{"formula": "Zn7MgSe8", "sg": "No. 216", "case": "B interstitial (B_i), ordered phase of the alloy", "xc": "r²SCAN", "distance from the B atom to its nearest neighbour, Zn (charge +1) [Å]": 1.94, "distance from the B atom to its nearest neighbour, Se (charge 0) [Å]": 1.87, "distance from the B atom to its nearest neighbour, Se (charge -1) [Å]": 1.94}